DD-PBE0 + transition-state theory with r2SCAN prefactors predicts that H_i in a-InGaZnO4 (quench rate 270 K/ps) (168-atom cell, configuration 7) (remark: a learned potential made the glass; the activation energy is too high, to judge by measurements) has an E_a from an Arrhenius fit of the defect diffusivity over 100–400 °C, charge state +1 of 1.32 eV and a log D_0 (base 10, D_0 in cm²/s) from the Arrhenius relation D = D_0 exp(-E_a/kT), q = +1, 100 to 400 °C of -0.6.
HSE06 + transition-state theory with r2SCAN prefactors predicts that H_i defect in amorphous In-Zn oxide, cation ratio In:Zn = 2:1 (168-atom cell, configuration 2) (remark: a learned potential made the glass; the activation energy is too high, to judge by measurements) has an E_a from an Arrhenius fit of the defect diffusivity over 100–400 °C, charge state +1 of 1.36 eV and a log D_0 (base 10, D_0 in cm²/s) from the Arrhenius relation D = D_0 exp(-E_a/kT), q = +1, 100 to 400 °C of -0.6.
r2SCAN + transition-state theory predicts that O vacancy in amorphous In–Ga–Zn–O with a cation ratio In:Ga:Zn of 1:1:4 (156-atom cell, configuration 3) (remark: a learned potential made the glass; not checked against measurements) has an E_a from an Arrhenius fit of the defect diffusivity over 100–400 °C, charge state +2 of 1.33 eV and a log D_0 (base 10, D_0 in cm²/s) from the Arrhenius relation D = D_0 exp(-E_a/kT), q = +2, 100 to 400 °C of -1.1.
HSE06 (relaxed in HSE06) + transition-state theory with r2SCAN prefactors predicts that interstitial H in amorphous In-Ga-Zn oxide (In:Ga:Zn = 2:3:1) (174-atom sample no. 4) (remark: a learned potential made the glass; the activation energy is too high, to judge by measurements) has an E_a from an Arrhenius fit of the defect diffusivity over 100–400 °C, charge state +1 of 1.24 eV and a log D_0 (base 10, D_0 in cm²/s) from the Arrhenius relation D = D_0 exp(-E_a/kT), q = +1, 100 to 400 °C of -2.2.
r2SCAN + transition-state theory predicts that V_O defect in amorphous In-Zn oxide, In/Zn = 1/3 (153-atom cell, configuration 1) (remark: a learned potential made the glass; not checked against measurements) has an E_a from an Arrhenius fit of the defect diffusivity over 100–400 °C, charge state +2 of 0.76 eV and a log D_0 (base 10, D_0 in cm²/s) from the Arrhenius relation D = D_0 exp(-E_a/kT), q = +2, 100 to 400 °C of -2.4.
HISS + transition-state theory with r2SCAN prefactors gives interstitial H in a non-crystalline In-Ga-Zn mixed oxide (In:Ga:Zn = 1:3:6 by moles of metal) (154-atom cell, configuration 2) (remark: a learned potential made the glass; the activation energy is too high, to judge by measurements) an E_a from an Arrhenius fit of the defect diffusivity over 100–400 °C, charge state +1 of 1.30 eV and a log D_0 (base 10, D_0 in cm²/s) from the Arrhenius relation D = D_0 exp(-E_a/kT), q = +1, 100 to 400 °C of -0.7.
HSE06 + transition-state theory with r2SCAN prefactors predicts that V_O defect in amorphous Ga-Zn oxide, Ga/Zn = 1/2 (average of all samples) (remark: a learned potential made the glass; not checked against measurements) has an E_a from an Arrhenius fit of the defect diffusivity over 100–400 °C, charge state +2 of 1.53 eV.
r2SCAN + transition-state theory gives H_i defect in amorphous Ga-Zn oxide, cation ratio Ga:Zn = 2:1 (168-atom cell, configuration 2) (remark: a learned potential made the glass; the activation energy is too high, to judge by measurements) an E_a from an Arrhenius fit of the defect diffusivity over 100–400 °C, charge state +1 of 1.07 eV and a log D_0 (base 10, D_0 in cm²/s) from the Arrhenius relation D = D_0 exp(-E_a/kT), q = +1, 100 to 400 °C of -1.8.
DD-PBE0 + transition-state theory with r2SCAN prefactors predicts that O vacancy in amorphous In–Ga–Zn–O with a cation ratio In:Ga:Zn of 10:1:1 (177-atom cell, configuration 6) (remark: a learned potential made the glass; not checked against measurements; corrected for the glass's own relaxation) has an E_a from an Arrhenius fit of the defect diffusivity over 100–400 °C, charge state +2 of 1.05 eV and a log D_0 (base 10, D_0 in cm²/s) from the Arrhenius relation D = D_0 exp(-E_a/kT), q = +2, 100 to 400 °C of -0.6.
r2SCAN + transition-state theory predicts that interstitial H in a non-crystalline In-Ga-Zn mixed oxide (In:Ga:Zn = 1:1:2 by moles of metal) (162-atom cell, configuration 4) (remark: a learned potential made the glass; the activation energy is too high, to judge by measurements) has an E_a from an Arrhenius fit of the defect diffusivity over 100–400 °C, charge state +1 of 1.38 eV and a log D_0 (base 10, D_0 in cm²/s) from the Arrhenius relation D = D_0 exp(-E_a/kT), q = +1, 100 to 400 °C of -1.6.
DD-PBE0 + transition-state theory with r2SCAN prefactors predicts that H_i defect in amorphous Ga-Zn oxide, cation ratio Ga:Zn = 1:1 (162-atom cell, configuration 3) (remark: a learned potential made the glass; the activation energy is too high, to judge by measurements; the highest saddle's energy is only estimated) has an E_a from an Arrhenius fit of the defect diffusivity over 100–400 °C, charge state +1 of 1.37 eV and a log D_0 (base 10, D_0 in cm²/s) from the Arrhenius relation D = D_0 exp(-E_a/kT), q = +1, 100 to 400 °C of -0.3.
r2SCAN + transition-state theory gives hydrogen interstitial (H_i) in amorphous Ga2O3 (average of all samples) (remark: a learned potential made the glass; the activation energy is too high, to judge by measurements) an E_a from an Arrhenius fit of the defect diffusivity over 100–400 °C, charge state +1 of 1.27 eV.
HISS + transition-state theory with r2SCAN prefactors gives an O vacancy in amorphous In-Ga oxide (In:Ga = 2:1) (180-atom sample no. 2) (remark: a learned potential made the glass; not checked against measurements) an E_a from an Arrhenius fit of the defect diffusivity over 100–400 °C, charge state +2 of 1.33 eV and a log D_0 (base 10, D_0 in cm²/s) from the Arrhenius relation D = D_0 exp(-E_a/kT), q = +2, 100 to 400 °C of -1.3.
r2SCAN + transition-state theory gives interstitial H in amorphous In-Ga-Zn oxide (In:Ga:Zn = 3:1:1) (168-atom sample no. 3) (remark: a learned potential made the glass; the activation energy is too high, to judge by measurements; corrected for the glass's own relaxation) an E_a from an Arrhenius fit of the defect diffusivity over 100–400 °C, charge state +1 of 1.12 eV and a log D_0 (base 10, D_0 in cm²/s) from the Arrhenius relation D = D_0 exp(-E_a/kT), q = +1, 100 to 400 °C of -1.6.
DD-PBE0 + transition-state theory with r2SCAN prefactors gives an O vacancy in amorphous In-Ga oxide (In:Ga = 1:1) (180-atom sample no. 3) (remark: a learned potential made the glass; not checked against measurements; the highest saddle's energy is only estimated; corrected for the glass's own relaxation) an E_a from an Arrhenius fit of the defect diffusivity over 100–400 °C, charge state +2 of 1.64 eV and a log D_0 (base 10, D_0 in cm²/s) from the Arrhenius relation D = D_0 exp(-E_a/kT), q = +2, 100 to 400 °C of -2.1.
HISS + transition-state theory with r2SCAN prefactors predicts that interstitial H in a non-crystalline In-Ga-Zn mixed oxide (In:Ga:Zn = 3:2:1 by moles of metal) (174-atom cell, configuration 6) (remark: a learned potential made the glass; the activation energy is too high, to judge by measurements) has an E_a from an Arrhenius fit of the defect diffusivity over 100–400 °C, charge state +1 of 1.46 eV and a log D_0 (base 10, D_0 in cm²/s) from the Arrhenius relation D = D_0 exp(-E_a/kT), q = +1, 100 to 400 °C of -1.0.
HSE06 + transition-state theory with r2SCAN prefactors gives V_O defect in amorphous In-Zn oxide, In/Zn = 1/2 (average of all samples) (remark: a learned potential made the glass; not checked against measurements) an E_a from an Arrhenius fit of the defect diffusivity over 100–400 °C, charge state +2 of 1.19 eV.